Formula & Space group & Case & Functional & Remark & Result \\
\hline
CaNF & P-1 & - & r²SCAN & - & average volume per atom 14 A^3/atom \\
Ni2WO6 & C2/c & - & r2SCAN+U & - & ρ 6.17 g/cm3; energy relative to competing phases 256 meV/atom; density of states at the Fermi level 0.13 per eV per atom \\
Co$_{3}$Si$_{5}$ & C2/m, monoclinic & u: 8.4, double counting: fixed, bands: r2scan, kelvin: 600 & r2SCAN+DMFT at 600 K with U = 8.4 eV and a fixed double counting & - & relative DMFT spectral weight of the magnetic ions at the poorer gap edge (taken as 0 for no gap or a gap set by a wide band) 0.00 % \\
Sr2Fe2As3P & Pm & - & r²SCAN & - & average volume per atom 22 A^3/atom \\
Ta$_{3}$ZrScC$_{5}$ & I4mm, tetragonal & (112) facet & r²SCAN & - & surface energy σ 1.9 J/m^2 \\
Mo$_{3}$N$_{4}$ & P2$_{1}$/c, monoclinic & - & r²SCAN & - & average volume per atom 11 A^3/atom \\
Cu$_{2}$YLiO$_{4}$ & I4/mmm, tetragonal & - & r2SCAN+U & - & bulk modulus B 154 GPa \\
VCaC & C2/m, monoclinic & - & r²SCAN & - & magnetic moment 0.0 μ_B/atom \\
Zn3WO6 & P63/mcm & - & r²SCAN & - & E$_{f}$ -1.6 eV atom⁻¹ \\
HfBiYO$_{5}$ & P2$_{1}$/c, monoclinic & - & r2SCAN+rVV10 & - & magnetic moment 0.0 μ_B/atom \\
Al6B & P-3m1 & - & r²SCAN & - & E$_{f}$ 0.2 eV atom⁻¹ \\
Mo$_{2}$YKO$_{8}$ & Pbcn, orthorhombic & - & r2SCAN+rVV10 & - & average volume per atom 15 A^3/atom \\
NaK$_{2}$SbCl$_{6}$ & P2$_{1}$/c, monoclinic & - & HSEsol & - & average volume per atom 28 A^3/atom \\
NbNi$_{2}$O$_{5}$ & Cc, monoclinic & - & r2SCAN+U & - & average volume per atom 11 A^3/atom \\
RuAl$_{2}$O$_{6}$ & P321, trigonal & - & r²SCAN & - & maximum on-site magnetic moment 1.20 μB; μ_0M_s 0.28 T; magnitude of the spin polarisation P at the Fermi energy 100 %; energy advantage of parallel spin alignment over the best alternative arrangement 12 meV per magnetic atom \\
MnCo$_{2}$SiO$_{6}$ & P2$_{1}$/c, monoclinic & - & r2SCAN+U & the magnetic order is undecided & maximum on-site magnetic moment 2.61 μB; μ_0M_s 0.00 T; energy advantage of parallel spin alignment over the best alternative arrangement -21 meV per magnetic atom \\